Relaxed structures from a DFT study of C on Ga's site at the As core of the perfect 60° dislocation in GaAs (F-43m)

They can include metastable forms and reference structures, such as a clean host or a free molecule. Learned potentials proposed many of the starting structures, and made any amorphous part.

The defect in the dipole's cell (As288CGa287, net moment 1 μB), relaxed in r2SCAN:
576
Lattice="18.9511 -19.7375 -0.8986 22.6495 19.7375 0.508 0 0 16.0337" pbc="T T T"
As 24.824 -0.435 -0.223
As 23.018 -3.709 0.028
Ga 18.323 -2.883 0.02
Ga 25.324 -2.872 0.022
As 20.648 -16.858 0.205
Ga 23.028 -16.024 0.197
As 23.19 -13.558 0.232
Ga 25.554 -12.769 0.243
As 25.609 -10.278 0.23
Ga 20.929 -9.45 0.228
As 20.875 -6.99 0.177
As 27.963 -6.931 0.209
Ga 16.269 -6.183 0.247
Ga 23.183 -6.173 0.151
As 16.089 -3.745 0.169
As 30.341 -3.441 0.191
As 11.577 -0.361 0.201
Ga 16.126 -16.033 0.265
As 16.278 -13.578 0.326
Ga 18.581 -12.735 0.265
As 18.624 -10.279 0.273
Ga 27.959 -9.455 0.267
Ga 30.303 -6.001 0.272
Ga 14.072 -9.473 0.389
As 14.015 -7.052 0.399
Ga 11.769 -2.87 0.397
As 11.788 -10.281 0.511
Ga 32.881 -2.742 0.492
Ga 9.521 -6.27 0.625
As 7.208 -6.998 0.721
As 9.569 -3.862 0.74
As 40.434 -0.437 0.659
As 33.507 -0.319 0.733
Ga 35.919 0.446 0.69
As 36.464 2.87 0.835
Ga 5.201 -2.854 0.858
As 5.772 -0.444 1.042
Ga 8.214 0.304 1.007
Ga 1.207 0.442 1.042
Ga 32.14 3.973 1.006
Ga 34.447 7.05 0.959
As 8.812 2.725 1.118
As 29.904 3.113 1.142
As 32.134 6.362 1.058
Ga 11.357 3.271 1.216
As 11.332 5.896 1.208
Ga 27.573 7.094 1.238
Ga 29.839 10.322 1.162
Ga 13.639 6.881 1.316
As 13.656 9.413 1.267
As 27.545 9.519 1.254
Ga 15.999 10.252 1.344
Ga 22.977 10.28 1.347
Ga 25.344 13.593 1.333
Ga 25.45 3.749 1.411
As 18.4 6.13 1.405
As 25.324 6.197 1.35
Ga 20.707 6.973 1.399
As 20.671 9.435 1.373
As 16.065 12.745 1.351
As 23.037 12.737 1.375
Ga 18.426 13.549 1.393
As 25.527 16.044 1.41
As 16.251 2.776 1.467
As 23.216 2.862 1.504
Ga 18.545 3.662 1.488
As 18.626 16.015 1.454
Ga 21.003 16.862 1.461
As 14.465 -0.666 1.564
Ga 16.647 0.316 1.724
Ga 23.619 0.42 1.737
As 21.361 -0.442 1.762
As 28.277 -0.359 1.776
As 19.52 -3.716 2.047
Ga 21.795 -2.882 2.003
As 26.609 -3.661 2.069
Ga 28.953 -2.774 2.123
Ga 30.271 0.906 2.066
Ga 19.539 -16.019 2.217
Ga 22.04 -12.731 2.238
As 22.094 -10.266 2.233
Ga 24.425 -9.454 2.224
As 24.391 -6.978 2.169
Ga 19.7 -6.169 2.176
Ga 26.72 -6.143 2.188
Ga 15.002 -2.936 2.223
As 17.203 -16.882 2.255
As 19.71 -13.56 2.262
Ga 15.183 -12.725 2.345
As 29.127 -10.354 2.278
Ga 17.486 -9.455 2.285
As 17.423 -7.011 2.25
As 31.479 -6.901 2.304
As 15.201 -10.291 2.378
Ga 12.873 -6.247 2.415
Ga 33.856 -6.131 2.449
As 12.788 -3.835 2.396
Ga 10.641 -9.504 2.534
As 34.018 -3.643 2.502
As 10.619 -7.104 2.595
Ga 36.456 -2.865 2.565
Ga 6.09 -6.195 2.748
As 36.975 -0.433 2.682
Ga 39.359 0.421 2.672
As 6.185 -3.765 2.843
Ga 8.488 -3.069 2.787
Ga 32.575 0.731 2.781
Ga 35.465 3.793 2.859
As 35.542 6.216 2.941
As 2.301 -0.413 3.029
Ga 4.693 0.431 3.046
As 33.174 3.088 2.978
As 9.111 -0.715 3.063
As 5.213 2.864 3.093
Ga 7.657 3.617 3.123
As 7.763 6.105 3.147
Ga 30.999 7.124 3.084
As 30.97 9.527 3.143
Ga 28.762 3.909 3.164
As 28.721 6.317 3.224
Ga 10.157 6.836 3.195
Ga 12.489 10.3 3.249
As 12.689 2.639 3.284
As 14.879 6.105 3.345
As 24.12 9.459 3.343
Ga 26.402 10.313 3.273
As 26.44 12.749 3.321
Ga 13.229 0.165 3.439
As 26.6 2.915 3.421
Ga 14.985 3.618 3.406
As 21.884 6.158 3.408
Ga 17.205 6.955 3.393
Ga 24.163 7.009 3.357
As 17.182 9.434 3.357
Ga 19.511 10.259 3.376
As 19.578 12.726 3.393
Ga 21.909 13.564 3.388
Ga 24.451 16.892 3.428
As 19.767 2.848 3.52
Ga 22.039 3.701 3.49
As 22.111 16.023 3.452
Ga 20.17 0.403 3.736
Ga 27.045 0.497 3.728
As 17.92 -0.461 3.764
As 24.825 -0.435 3.787
As 23.019 -3.708 4.037
Ga 25.325 -2.873 4.031
Ga 18.361 -2.887 4.05
As 20.649 -16.856 4.211
Ga 23.029 -16.025 4.202
As 23.192 -13.557 4.238
Ga 25.557 -12.767 4.248
As 25.608 -10.277 4.236
Ga 20.929 -9.45 4.237
As 20.876 -6.99 4.188
As 27.963 -6.933 4.212
Ga 23.183 -6.172 4.16
As 16.146 -3.794 4.199
As 30.34 -3.44 4.199
Ga 16.125 -16.033 4.273
As 16.277 -13.579 4.334
Ga 18.581 -12.736 4.275
As 18.624 -10.281 4.286
Ga 27.96 -9.458 4.264
Ga 16.285 -6.221 4.276
Ga 30.303 -6 4.278
Ga 14.07 -9.473 4.396
As 14.016 -7.052 4.402
Ga 11.667 -3.032 4.418
As 11.186 -0.653 4.392
As 11.785 -10.28 4.516
Ga 32.881 -2.742 4.5
Ga 9.48 -6.363 4.629
As 7.168 -7.045 4.73
As 9.485 -3.982 4.747
As 40.441 -0.435 4.662
As 33.505 -0.319 4.742
Ga 35.918 0.445 4.698
As 36.463 2.87 4.843
Ga 5.188 -2.854 4.871
Ga 8.169 0.337 5.039
Ga 1.217 0.443 5.039
Ga 32.14 3.973 5.013
Ga 34.445 7.051 4.966
As 5.74 -0.44 5.06
As 8.833 2.749 5.127
As 29.904 3.11 5.15
As 32.133 6.362 5.065
Ga 11.37 3.431 5.232
As 11.324 5.984 5.239
Ga 27.564 7.078 5.246
Ga 29.818 10.286 5.17
Ga 13.655 6.914 5.323
As 13.661 9.436 5.277
As 27.526 9.498 5.262
Ga 25.341 13.592 5.341
Ga 25.446 3.743 5.419
As 18.408 6.147 5.411
As 25.316 6.189 5.358
Ga 20.713 6.98 5.408
As 20.674 9.442 5.38
Ga 16.005 10.266 5.352
Ga 22.979 10.282 5.355
As 23.036 12.739 5.383
As 16.069 12.756 5.359
Ga 18.43 13.555 5.4
As 25.518 16.044 5.418
As 16.255 2.823 5.461
As 23.212 2.858 5.511
Ga 18.554 3.68 5.495
As 18.63 16.02 5.461
Ga 21.007 16.865 5.465
As 14.468 -0.561 5.613
Ga 16.69 0.376 5.71
As 21.374 -0.444 5.783
As 28.272 -0.359 5.789
Ga 23.626 0.419 5.753
Ga 21.81 -2.884 6.021
As 19.539 -3.72 6.073
As 26.607 -3.662 6.08
Ga 14.948 -2.937 6.148
Ga 28.952 -2.774 6.133
Ga 30.268 0.905 6.078
Ga 19.538 -16.017 6.225
Ga 22.04 -12.73 6.245
As 22.093 -10.264 6.244
Ga 24.424 -9.452 6.233
As 24.39 -6.976 6.18
Ga 19.706 -6.173 6.191
Ga 26.721 -6.145 6.196
As 17.203 -16.88 6.263
As 19.709 -13.557 6.274
As 29.123 -10.323 6.292
Ga 17.489 -9.465 6.304
As 17.432 -7.024 6.279
As 31.481 -6.891 6.314
Ga 15.183 -12.726 6.353
As 15.201 -10.292 6.385
Ga 12.877 -6.268 6.428
As 12.758 -3.858 6.413
Ga 10.641 -9.518 6.546
Ga 33.86 -6.125 6.459
As 34.022 -3.639 6.511
As 10.618 -7.121 6.606
Ga 36.46 -2.863 6.573
As 36.978 -0.431 6.689
Ga 39.363 0.422 6.676
Ga 6.08 -6.204 6.757
Ga 8.473 -3.09 6.789
Ga 32.574 0.731 6.79
As 6.169 -3.773 6.854
Ga 35.465 3.793 6.867
As 35.54 6.216 6.949
As 2.284 -0.414 7.04
As 33.174 3.087 6.986
As 9.07 -0.723 7.076
Ga 4.664 0.436 7.059
As 5.208 2.865 7.1
Ga 7.654 3.622 7.125
Ga 30.998 7.117 7.094
Ga 28.762 3.904 7.172
As 7.761 6.113 7.157
As 28.719 6.311 7.233
Ga 10.141 6.886 7.218
As 30.967 9.518 7.152
As 12.671 2.7 7.288
Ga 12.492 10.315 7.259
Ga 26.397 10.308 7.283
As 26.431 12.744 7.331
As 26.599 2.912 7.429
Ga 14.989 3.634 7.415
As 14.882 6.119 7.353
As 21.885 6.159 7.417
Ga 17.209 6.965 7.4
Ga 24.163 7.007 7.367
As 17.184 9.442 7.365
As 24.116 9.456 7.353
Ga 19.513 10.263 7.384
As 19.578 12.729 7.402
Ga 21.908 13.565 7.397
Ga 24.442 16.891 7.437
Ga 13.152 0.233 7.47
As 19.766 2.855 7.528
Ga 22.04 3.702 7.499
As 22.106 16.023 7.46
Ga 20.163 0.409 7.744
Ga 27.04 0.495 7.743
As 17.906 -0.445 7.768
As 24.819 -0.437 7.806
Ga 18.343 -2.878 8.048
Ga 25.326 -2.874 8.045
As 23.019 -3.708 8.057
As 20.646 -16.858 8.218
Ga 23.024 -16.022 8.207
As 23.19 -13.556 8.246
As 25.609 -10.273 8.245
As 20.874 -6.987 8.206
As 27.963 -6.927 8.225
Ga 23.183 -6.172 8.174
As 16.108 -3.748 8.17
As 30.342 -3.439 8.208
Ga 16.127 -16.032 8.282
As 16.277 -13.577 8.344
Ga 25.553 -12.762 8.255
Ga 18.58 -12.733 8.291
As 18.622 -10.275 8.31
Ga 20.928 -9.448 8.251
Ga 27.957 -9.447 8.282
Ga 16.271 -6.188 8.275
Ga 30.305 -5.998 8.29
Ga 14.073 -9.48 8.406
As 14.017 -7.06 8.414
Ga 11.649 -3.02 8.43
As 11.138 -0.646 8.415
As 11.787 -10.286 8.528
Ga 32.884 -2.741 8.51
Ga 9.477 -6.367 8.635
As 7.164 -7.049 8.738
As 40.435 -0.436 8.673
Ga 35.922 0.447 8.707
As 9.474 -3.985 8.755
As 33.509 -0.317 8.751
Ga 5.174 -2.857 8.881
As 36.464 2.872 8.852
Ga 32.14 3.971 9.023
Ga 34.446 7.046 8.977
As 5.711 -0.44 9.069
Ga 8.133 0.329 9.055
Ga 1.207 0.443 9.051
As 8.818 2.744 9.131
As 32.133 6.36 9.075
As 29.904 3.11 9.159
Ga 11.342 3.463 9.229
As 11.314 6.007 9.245
Ga 29.817 10.282 9.178
Ga 13.652 6.924 9.329
Ga 27.563 7.075 9.255
As 13.661 9.444 9.286
As 27.525 9.495 9.271
Ga 25.447 3.74 9.427
As 18.408 6.152 9.419
As 25.315 6.186 9.368
Ga 20.714 6.981 9.417
As 20.673 9.443 9.39
Ga 16.007 10.269 9.361
Ga 22.977 10.281 9.364
As 23.032 12.738 9.393
As 16.07 12.758 9.368
Ga 18.431 13.556 9.41
Ga 25.336 13.589 9.352
As 25.508 16.041 9.428
As 16.251 2.836 9.468
As 23.212 2.857 9.519
Ga 18.553 3.687 9.502
As 18.63 16.021 9.471
Ga 21.007 16.864 9.477
As 14.443 -0.532 9.623
Ga 16.672 0.39 9.717
As 21.339 -0.438 9.806
As 28.278 -0.36 9.796
Ga 23.605 0.417 9.768
Ga 21.789 -2.878 10.031
As 19.508 -3.704 10.084
As 26.611 -3.662 10.091
Ga 14.936 -2.909 10.149
Ga 28.955 -2.775 10.143
Ga 30.273 0.904 10.084
Ga 19.541 -16.022 10.235
Ga 24.427 -9.455 10.244
As 24.394 -6.979 10.189
Ga 19.693 -6.16 10.203
Ga 26.722 -6.143 10.209
As 17.204 -16.882 10.272
As 19.713 -13.564 10.282
Ga 22.042 -12.733 10.255
As 22.096 -10.268 10.252
As 29.121 -10.328 10.307
Ga 17.477 -9.431 10.319
As 17.405 -6.974 10.299
As 31.481 -6.896 10.325
Ga 15.184 -12.723 10.365
As 15.2 -10.287 10.399
Ga 12.873 -6.266 10.431
As 12.759 -3.856 10.407
Ga 33.859 -6.128 10.47
As 34.021 -3.641 10.521
Ga 10.642 -9.517 10.555
As 10.616 -7.119 10.613
Ga 36.459 -2.864 10.583
As 36.978 -0.432 10.699
Ga 39.363 0.421 10.689
Ga 6.076 -6.208 10.766
Ga 8.453 -3.098 10.795
Ga 32.577 0.732 10.8
As 6.154 -3.779 10.863
Ga 35.466 3.795 10.878
As 33.175 3.089 10.996
As 35.542 6.218 10.961
As 9.009 -0.729 11.095
As 2.275 -0.413 11.052
Ga 4.65 0.44 11.07
As 5.198 2.868 11.107
Ga 7.638 3.628 11.121
Ga 30.998 7.119 11.103
Ga 28.762 3.905 11.182
As 7.755 6.115 11.164
As 28.72 6.313 11.242
Ga 10.137 6.879 11.235
As 30.968 9.52 11.16
As 12.65 2.736 11.27
Ga 12.491 10.307 11.274
Ga 26.396 10.306 11.292
As 26.428 12.741 11.34
As 26.599 2.913 11.439
Ga 14.98 3.649 11.414
As 14.879 6.128 11.36
As 21.883 6.156 11.427
Ga 17.21 6.965 11.409
Ga 24.162 7.005 11.376
As 17.183 9.442 11.375
As 24.115 9.454 11.362
Ga 19.513 10.262 11.394
As 19.578 12.728 11.413
Ga 21.908 13.564 11.408
Ga 13.11 0.295 11.463
As 19.768 2.857 11.531
Ga 22.043 3.699 11.506
As 22.107 16.022 11.473
Ga 24.445 16.89 11.452
Ga 27.044 0.497 11.746
As 17.82 -0.43 11.813
As 24.824 -0.437 11.807
Ga 20.11 0.41 11.773
As 23.018 -3.709 12.056
Ga 18.315 -2.859 12.066
Ga 25.325 -2.874 12.05
As 20.648 -16.859 12.231
Ga 23.027 -16.025 12.222
As 20.876 -6.989 12.205
As 27.964 -6.93 12.236
Ga 23.183 -6.173 12.178
As 16.051 -3.651 12.228
As 30.343 -3.441 12.218
Ga 16.127 -16.034 12.291
As 23.191 -13.559 12.258
Ga 25.555 -12.768 12.269
Ga 18.581 -12.736 12.292
As 18.625 -10.279 12.303
As 25.61 -10.278 12.257
Ga 27.958 -9.452 12.296
Ga 20.93 -9.45 12.255
Ga 16.242 -6.123 12.307
Ga 30.305 -6 12.299
As 16.278 -13.579 12.352
Ga 14.073 -9.468 12.418
As 14.009 -7.042 12.427
Ga 11.643 -3.01 12.409
As 11.104 -0.641 12.361
As 11.787 -10.274 12.541
Ga 32.883 -2.741 12.519
Ga 9.482 -6.36 12.644
As 7.171 -7.042 12.746
As 40.436 -0.438 12.685
Ga 35.921 0.445 12.716
As 9.476 -3.977 12.756
As 33.508 -0.319 12.76
Ga 5.184 -2.856 12.9
As 36.464 2.87 12.861
Ga 32.141 3.975 13.033
Ga 34.447 7.055 12.987
As 5.696 -0.435 13.08
Ga 8.112 0.319 13.102
Ga 1.21 0.441 13.068
As 8.787 2.74 13.125
As 32.135 6.365 13.085
As 29.905 3.115 13.169
Ga 11.295 3.421 13.212
Ga 29.819 10.288 13.187
As 11.309 5.976 13.264
Ga 13.645 6.895 13.347
Ga 27.565 7.079 13.264
As 13.657 9.423 13.3
As 27.528 9.5 13.28
Ga 25.447 3.743 13.437
As 18.407 6.15 13.429
As 25.317 6.189 13.376
Ga 20.714 6.982 13.427
As 20.673 9.442 13.399
Ga 16.001 10.256 13.373
Ga 22.979 10.282 13.375
As 16.066 12.748 13.379
As 23.036 12.738 13.404
Ga 18.427 13.55 13.42
Ga 25.341 13.591 13.364
As 25.516 16.042 13.443
As 16.271 2.851 13.455
As 23.212 2.859 13.528
Ga 18.577 3.689 13.51
As 18.628 16.016 13.481
Ga 21.004 16.862 13.488
As 21.358 -0.444 13.792
As 28.278 -0.358 13.803
As 14.168 -0.338 13.797
Ga 16.563 0.417 13.784
Ga 23.616 0.419 13.764
Ga 21.793 -2.884 14.03
As 19.517 -3.713 14.075
As 26.61 -3.661 14.097
Ga 28.954 -2.773 14.15
Ga 30.272 0.907 14.092
Ga 19.54 -16.02 14.243
As 24.392 -6.979 14.196
Ga 19.698 -6.167 14.201
Ga 26.721 -6.143 14.216
As 17.204 -16.882 14.281
As 19.711 -13.561 14.287
Ga 22.041 -12.732 14.263
As 22.095 -10.267 14.259
As 29.123 -10.341 14.317
Ga 24.426 -9.455 14.252
Ga 17.483 -9.448 14.309
As 17.418 -6.999 14.275
As 31.48 -6.899 14.333
Ga 14.863 -2.816 14.252
Ga 15.184 -12.725 14.371
As 15.201 -10.29 14.404
As 12.727 -3.839 14.411
Ga 12.873 -6.256 14.45
Ga 33.857 -6.13 14.477
As 34.02 -3.643 14.529
Ga 10.642 -9.502 14.569
As 10.616 -7.1 14.63
Ga 36.458 -2.865 14.591
As 36.977 -0.433 14.708
Ga 39.361 0.421 14.698
Ga 6.104 -6.175 14.775
Ga 8.537 -3.009 14.802
Ga 32.576 0.731 14.807
As 6.226 -3.74 14.869
Ga 35.466 3.793 14.885
C 12.861 0.499 15.035
As 33.175 3.088 15.004
As 35.542 6.216 14.967
As 9.228 -0.648 15.063
As 2.281 -0.415 15.068
Ga 4.662 0.435 15.094
As 5.206 2.864 15.122
Ga 7.652 3.619 15.141
Ga 31 7.126 15.113
As 12.667 2.472 15.186
Ga 28.763 3.91 15.19
As 7.76 6.108 15.178
As 30.971 9.529 15.17
As 28.722 6.318 15.25
Ga 10.146 6.861 15.256
Ga 12.489 10.303 15.282
Ga 26.408 10.32 15.301
As 26.452 12.759 15.349
As 26.601 2.915 15.447
Ga 15.01 3.529 15.434
As 14.845 6.038 15.374
As 21.887 6.159 15.435
Ga 17.183 6.918 15.421
Ga 24.167 7.012 15.385
As 17.168 9.408 15.384
As 24.125 9.462 15.37
Ga 19.5 10.244 15.403
As 19.571 12.715 15.421
Ga 21.902 13.558 15.417
As 19.768 2.853 15.545
Ga 22.042 3.702 15.518
As 22.104 16.018 15.482
Ga 24.442 16.888 15.461
Ga 20.144 0.405 15.747
As 17.879 -0.447 15.777
Ga 27.045 0.498 15.753
